{"compound": "tetragonal Cr1 P1 Pt5", "space_group": "P4/mmm", "method": "r2SCAN meta-GGA", "remark": "doubtful: it includes the strain energy of another functional's geometry", "enthalpy of formation [eV/atom]": -0.40}
{"compound": "orthorhombic Br4 C1", "space_group": "Fdd2", "method": "r2SCAN+D3(BJ)", "ρ [g/cm³]": 3.515, "average distance from each atom to its closest neighbor [Å]": 1.944, "cell parameter a [Å]": 11.22, "lattice parameter b [Å]": 19.75, "cell parameter along the c axis [Å]": 5.656, "average distance from the Br site to its first coordination shell [Å]": 1.945, "lab value": "Br4 C1 (C2/c): density 3.42 g/cm³"}
{"compound": "trigonal Al6 Co1 Cu2 Ir1", "space_group": "P-3m1", "system": "33% unlike-species pairs, P-3m1 ordering", "method": "HSEsol", "mean density of states in a window of roughly ±0.4 eV centred on EF [states/eV per atom]": 0.206}
{"compound": "orthorhombic Al1 Mg2 N4 Sb1", "space_group": "Pmn2₁", "system": "uniaxially strained by +1.5% along [001]", "method": "HSE06 hybrid DFT", "computed minimum direct band gap [eV]": 3.080, "directionally averaged hole effective mass (harmonic mean) [m_e]": 1.266, "strain-induced change in total energy [meV/atom]": 1.865, "stress along the uniaxial loading direction (positive for tension) [GPa]": 3.375}